Simulation summary

[PBE] SnSi3Ge4 in P3m1, neutral Ge vacancy (site 4 of 4), 32-atom cell: mean outward shift of the defect site's first shell of neighbours = -0.183 Å, largest shift of a host atom = 0.639 Å
[r2SCAN+D3(BJ)] ZrPt2Se3Te3 in Cm, sheet, 2 layers (remark: doubtful): electron affinity = 4.44 eV
[HSEsol] Ge4Si in C2/m, monoclinic, (100) surface plane, 11.4 Å slab, dangling bonds saturated with H (remark: doubtful: the cell's symmetry or starting geometry may have kept it from a lower structure): electron affinity = 3.39 eV
[HSE06] MoSe2, Nb atom occupying a Mo lattice site (NbMo) in a sheet, with 14.3% niobium: electron affinity = 5.56 eV
[PBEsol] NbSi2 in P3_212, trigonal, neutral Nb vacancy (VNb), 27-atom cell, Nb-rich growth conditions: defect formation energy = 4.11 eV
[non-SCC DFTB (tight binding)] Si5C3 in Cm, monoclinic, (010) surface plane, 6.4 Å thick: surface energy = 1.18 J/m2
[PBE+D3] SnO2 in P3221, (0001) surface, 6.4 Å film: electron affinity = 6.47 eV; vs measured: SnO2 (P42/mnm): electron affinity = 4.8 eV
[r2SCAN] 8H-SiC, P atom occupying a C lattice site (PC) (site 2 of 4), with 3.12% phosphorus (remark: doubtful): net spin moment of the cell = 0.247 μB, largest spin moment on one atom = 0.006 μB